compound	space group	case	functional	calculated electronic band gap [eV]	experiment
tetragonal yttrium orthovanadate	I41/amd	-	rSCAN	3.27	band gap 3.5 eV
rhombohedral cadmium hafnate	R3c	-	GW (G0W0 from HSE06)	4.46	-
InAl3P2As2	R3m	+1% biaxial strain in the (0001) plane	DFT-PBEsol	1.28	-
monoclinic F1 Mg1 Se1	C2/m	-	DFT-r2SCAN	0.00	-
MnCoNiSn	F-43m	on the lattice of MnCoNiAl	DFT-HSE06	0.00	-
AgTaCl6	R-3	+1.5% biaxial strain in the (0001) plane	RS-DDH+SOC	4.15	-
La2Y2BiSb	Imma	-	DFT-PBEsol	0.00	-
Cd2Ag3	Immm	-4.5% uniaxial strain along [001]	LDA (VWN)	0.00	-
tetragonal Br2 Cl1 In2 Rb1	I4/mmm	lattice fixed to that of KIn2ClBr2	DFT-HSE06	2.38	-
orthorhombic Al2 Ga1 P2 Sb1	Imm2	lattice fixed to that of GaAl2P2As	GW (G0W0 from r2SCAN)	1.56	-
tetragonal Ag2 Mg1 Sn1 Te4	I-42m	-	DFT-HSE06	0.81	-
monoclinic Ba1 Hf1 O6 Pt1 Sr1	Cm	-	RS-DDH	3.73	-
LiLu2NbO6	R3	on the lattice of LiSc2NbO6	DD-r2SCANH	6.46	-
trigonal F6 Hg1 Rb1 Sc1	P312	-	DFT-PBEsol	3.39	-
tetragonal Al2 B1 Co2 La1	P4/mmm	-	DFT-r2SCAN	0.00	-
cubic Ag1 As1 Ba2	Fm-3m	-	DFT-r2SCAN	0.45	-